- reaction NH3* + Cl* → NH2* + HCl* on Si-terminated ZrSi2(021) (axes c < a < b): RPBE//rev-vdW-DF2 (remark: not checked against measurements) energy change of the surface reaction, each species adsorbed on its own 0.93 eV
- SiH<sub>2</sub>CH<sub>3</sub>* → CH<sub>3</sub>* + SiH<sub>2</sub>* on Ni(111): rev-vdW-DF2 (remark: not checked against measurements) energy change of the surface reaction, each species adsorbed on its own 0.44 eV
- amorphous SiO<sub>2</sub> with 4.1 OH/nm², reaction O-H* + Hf(NMe2)4 → O-Hf(NMe2)3* + HNMe2 (Hf(NMe2)4 = tetrakis(dimethylamido)hafnium) at a full inhibitor layer of trimethoxy(propyl)silane (bound by Si(nPr)(OMe)3 + H* → SiC5H13O2* + CH4O; 2.8 per nm²), 1.45 nm² cell: ωB97M-V//r2SCAN+rVV10 (remark: not checked against measurements; one patch of a glass that a learned potential made; the slab has a lower form) overall energy change of reaction from isolated reactants to isolated products -0.09 eV
- the reaction MoCl4* + SiCl3* → MoCl3* + SiCl4* on Si-terminated tetragonal MoSi2(112): r2SCAN+rVV10//rev-vdW-DF2 (remark: this method puts whole depositions too far uphill) energy change of the surface reaction, each species adsorbed on its own -0.63 eV
- reaction Mo(N(CH3)2)4* + H* → Mo(N(CH3)2)3* + HN(CH3)2* on Mo/N-terminated β-Mo2N(001): RPBE//rev-vdW-DF2 (remark: this method puts whole depositions too far uphill) energy change of the surface reaction, each species adsorbed on its own -1.99 eV
- bond-breaking step that turns adsorbed HCN into adsorbed CN plus hydrogen adatom on Hf/N-terminated HfN(100): RPBE//rev-vdW-DF2 (remark: not checked against measurements; the program warned about an electronic state) energy change of the surface reaction, each species adsorbed on its own -0.52 eV
- reaction RuCp2* → Ru(Cp)* + (Cp)* on Ru(10-11): RPBE//rev-vdW-DF2 (remark: this method puts whole depositions too far uphill) energy change of the surface reaction, each species adsorbed on its own -2.39 eV
- reaction Al(acac)(CH3)2* → Al(acac)(CH3)* + CH3* on Al/Ir-terminated IrAl(110), acac: acetylacetonate: r2SCAN+rVV10//rev-vdW-DF2 (remark: this method puts whole depositions too far uphill; a bond is so stretched that an adsorbate may be little more than its pieces) energy change of the surface reaction, each species adsorbed on its own -0.51 eV
- NHN(ads) → N<sub>2</sub>(ads) + H(ads) on ε-TaN(10-11) (N termination): rev-vdW-DF2 (remark: not checked against measurements) energy change of the surface reaction, each species adsorbed on its own -0.34 eV
- bare Mo(110), reaction InMe3 → InMe2* + Me* (InMe3 = trimethylindium) at a full inhibitor layer of aniline (bound by aniline → C6H6N* + ½ H2; 2.6 per nm²), 1.54 nm² cell: rev-vdW-DF2//r2SCAN+rVV10 (remark: not checked against measurements) reaction energy from the separated reactants to the adsorbed products 1.23 eV
- CCCC* → 2 C2* on Si-terminated CoSi<sub>2</sub>(111): rev-vdW-DF2 (remark: not checked against measurements; the surface itself rearranges) energy change of the surface reaction, each species adsorbed on its own 0.36 eV
- Cl-passivated Si(100)-2×1 with each dimer atom bonded to one Cl, reaction Cl* + SiHCl3 → H* + SiCl4, 1.18 nm² cell: ωB97M-V//r2SCAN+rVV10 (remark: not checked against measurements) reaction energy from the separated reactants to the adsorbed products -0.36 eV, overall energy change of reaction from isolated reactants to isolated products 0.01 eV, by-product desorption energy 0.37 eV
- decomposition of surface-bound CH<sub>2</sub>C(CH)OH to surface-bound CH<sub>2</sub>C(CH)O and hydrogen adatom on Rh(111): r2SCAN+rVV10//rev-vdW-DF2 (remark: not checked against measurements; the slab's lower magnetic state isn't used) energy change of the surface reaction, each species adsorbed on its own 0.00 eV
- organosilicate glass (SiCOH) with 25% of its bridges as Si-CH<sub>2</sub>-Si (Si<sub>32</sub>C<sub>16</sub>O<sub>48</sub>H<sub>32</sub> model), reaction Si-C + H2 → Si-H + H-C of one molecule with one Si-C bond, at one 1.87 Å bond picked for a low product, with the attacked Si bonded to 2 O and 2 C, and the leaving C to 2 H and 2 Si at angles of 107°, 111° and 116° to the bond: PBE0-D3(BJ) on r2SCAN+rVV10 geometries (remark: the same calculation in r2SCAN+rVV10 missed its lab check on reaction energies; the glass is a bond-switching model) product-state energy with the free molecule plus empty glass as the zero of energy (negative = more stable) -0.25 eV
- amorphous Al<sub>2</sub>O<sub>3</sub> with 7.2 OH/nm², reaction C6H5S* + H* → PhSH at a full inhibitor layer of benzenethiol (bound by PhSH + OH* → C6H5S* + H2O; 2.7 per nm²), 1.11 nm² cell: optB88-vdW//r2SCAN+rVV10 (remark: r2SCAN+rVV10 missed its lab check on layers' densities and losses; one patch of a glass that a learned potential made; other bonds change too; the reference surface relaxed to a lower form; the slab has a lower form) reaction energy to the separated products 0.67 eV, by-product desorption energy 0.91 eV
- non-crystalline Hf<sub>2</sub>Si<sub>2</sub>O<sub>5</sub>N<sub>2</sub>, reaction Si-N + HF → Si-F + H-N of one molecule with one Si-N bond, lowest found in a search over such bonds: PBE0-D3(BJ) on r2SCAN+rVV10 geometries (remark: the same calculation in r2SCAN+rVV10 missed its lab check on reaction energies; a learned potential made the glass; the search is unsure in glasses with a metal) product-state energy with the free molecule plus empty glass as the zero of energy (negative = more stable) -2.47 eV